First-principles data

Crystal; Space group; Case; Theory; Remark; Result
1T-niobium(IV) sulfide; -; Li_Nb, 1 of 9 replaced; BEEF-vdW; -; mean density of states in a window of roughly ±0.4 eV centred on EF 0.413 states/eV per atom
La-Al compound La3Al2; P4/mbm; Ga_Al, 25% Ga doping; DFT (PBEsol); -; mean density of states in a window of roughly ±0.4 eV centred on EF 1.245 states/eV per atom
BaNiSnGe2; I4mm; Co substituting for Ni, 1 in 5; BEEF-vdW; -; mean density of states in a window of roughly ±0.4 eV centred on EF 0.458 states/eV per atom
Ba-Rh-Zn compound BaRh2Zn2; I4/mmm; Sr_Ba, 1 of 5 replaced; HSE06 hybrid DFT; -; mean density of states in a window of roughly ±0.4 eV centred on EF 0.258 states/eV per atom
tin platinum selenide SnPtSe4; P-3m1; Bi_Se (site 4 of 4), 1 of 24 replaced; r2SCAN+D3(BJ); -; mean density of states in a window of roughly ±0.4 eV centred on EF 0.186 states/eV per atom
CaMg3Zn8; Cm; Cd substituting for Mg (next to 3 Ca, 1 Mg and 12 Zn), 1 in 9; HSE06 hybrid DFT; -; mean density of states in a window of roughly ±0.4 eV centred on EF 0.267 states/eV per atom
Ti-Cr-Co compound Ti2CrCo; P4/mmm; neutral V_Co, 32 atoms/cell; r2SCAN meta-GGA; -; "mean density of states in a window of roughly ±0.4 eV centred on EF 0.723 states/eV per atom; spin polarisation near the Fermi level -38.83 %; net μ_spin per cell 10.7 μB; highest spin moment of any atom 2.005 μB"
Nb-Ru-In compound Nb3Ru4In; R-3m; -; SCAN+rVV10; -; mean density of states in a window of roughly ±0.4 eV centred on EF 0.993 states/eV per atom
Au-Pb compound AuPb3; I-42m; Si_Pb (2-fold site), 4.17% Si doping; DFT (PBEsol); -; mean density of states in a window of roughly ±0.4 eV centred on EF 0.471 states/eV per atom
Y-Pd-Ga compound YPd5Ga; P4/mmm; Sn_Ga, 1 of 4 replaced; vdW-DF-cx; -; mean density of states in a window of roughly ±0.4 eV centred on EF 0.335 states/eV per atom
Y4PSe2S; P2/m; Sb_P, 1 of 4 replaced; v2-sregTM; -; mean density of states in a window of roughly ±0.4 eV centred on EF 0.394 states/eV per atom
tantalum niobium tungsten selenide TaNb2WSe8; Pmm2; neutral O_i, 24 atoms/cell; HSE06+D3(BJ); doubtful: the cells may differ in a second way, such as a distortion that only some of them made, so their differences needn't come from the stated change; mean density of states in a window of roughly ±0.4 eV centred on EF 0.267 states/eV per atom
nickel monoaluminide; I41/amd; Ga_Al, 1 of 18 replaced; r2SCAN+rVV10; -; mean density of states in a window of roughly ±0.4 eV centred on EF 0.263 states/eV per atom
calcium magnesium nickel germanide CaMgNiGe2; I-4m2; Sr_Ca, 1 of 5 replaced; r2SCAN meta-GGA; -; mean density of states in a window of roughly ±0.4 eV centred on EF 0.477 states/eV per atom
Ba-Pt-Cu compound Ba3Pt7Cu2; R-3m; neutral V_Ba (20-fold site), 36 atoms/cell; r2SCAN meta-GGA; -; mean density of states in a window of roughly ±0.4 eV centred on EF 0.437 states/eV per atom
Ba-Sr-Au-In compound Ba2SrAu3In9; Fmm2; -; DFT (PBEsol); -; "mean density of states in a window of roughly ±0.4 eV centred on EF 0.414 states/eV per atom; mixing energy relative to BaAuIn3 and SrAuIn3 in the I4mm structure 1.823 meV per atom"
Ti12Al6CN5; P-31m; -; r2SCAN+rVV10; -; mean density of states in a window of roughly ±0.4 eV centred on EF 0.428 states/eV per atom
W3VS7Te; P1; Ta substituting for W (next to 6 S), 1 in 6; r2SCAN+SOC; -; mean density of states in a window of roughly ±0.4 eV centred on EF 0.367 states/eV per atom
Co8Ge5Si3; R3; Pd_Co (site 4 of 4), 1 of 16 replaced; DFT (PBEsol); -; mean density of states in a window of roughly ±0.4 eV centred on EF 0.389 states/eV per atom
magnesium rhodium silicide MgRh2Si; P4/mmm; Zn_Mg, 1 of 8 replaced; mBEEF; -; mean density of states in a window of roughly ±0.4 eV centred on EF 0.330 states/eV per atom
Ca2Ir2GaAl; C2/c; Ag substituting for Ir, 1 in 8; HSEsol; -; mean density of states in a window of roughly ±0.4 eV centred on EF 0.363 states/eV per atom
Hf-Cu-Zn compound Hf2CuZn6; P-3m1; neutral V_Zn, 27 atoms/cell; HSE06 hybrid DFT; -; mean density of states in a window of roughly ±0.4 eV centred on EF 0.518 states/eV per atom
B2 PdCu; Pm-3m; Pt_Cu, 6.25% Pt doping; r2SCAN+SOC; -; mean density of states in a window of roughly ±0.4 eV centred on EF 0.892 states/eV per atom
niobium(II) sulfide; P-3m1; Li_Nb, 1 of 18 replaced; HSE06 hybrid DFT; -; mean density of states in a window of roughly ±0.4 eV centred on EF 0.421 states/eV per atom
In2S; P21/m; -; SOGGA; -; mean density of states in a window of roughly ±0.4 eV centred on EF 0.262 states/eV per atom
titanium manganese antimonide TiMn2Sb; Fm-3m; neutral V_Sb, 32 atoms/cell; r2SCAN+rVV10; doubtful; "mean density of states in a window of roughly ±0.4 eV centred on EF 0.447 states/eV per atom; spin polarisation near the Fermi level -33.42 %; net μ_spin per cell 39.65 μB; highest spin moment of any atom 3.576 μB"
Al2AsSb; R-3m; Te substituting for Sb, 1 in 13; r2SCAN meta-GGA; -; mean density of states in a window of roughly ±0.4 eV centred on EF 0.321 states/eV per atom
LaSc2Ga2; I4/mmm; Zr substituting for Sc, 1 in 10; HSE06 hybrid DFT; -; mean density of states in a window of roughly ±0.4 eV centred on EF 0.659 states/eV per atom
Y4BS3; Cmmm; -; HSEsol; -; "mean density of states in a window of roughly ±0.4 eV centred on EF 0.215 states/eV per atom; GH 68.43 GPa; VRH Young's modulus 165.9 GPa; maximum zone-centre vibrational frequency of the computational cell 467.7 1/cm; VRH Poisson's ratio 0.212; longitudinal wave speed cL in a polycrystal 6.288 km/s"
lanthanum ruthenium nitride La2RuN3; Immm; O_N (next to 2 Ru), 1 of 15 replaced; DFT (PBEsol); -; mean density of states in a window of roughly ±0.4 eV centred on EF 0.627 states/eV per atom
Ba-Pd-Cu-Zn compound Ba4PdCuZn2; P-6m2; -; DFT (PBEsol); -; mean density of states in a window of roughly ±0.4 eV centred on EF 0.830 states/eV per atom
L10 AuCu; P4/mmm; Co_Cu, 1 of 16 replaced; mBEEF; -; "mean density of states in a window of roughly ±0.4 eV centred on EF 0.284 states/eV per atom; net μ_spin per cell 2.028 μB; highest spin moment of any atom 1.989 μB"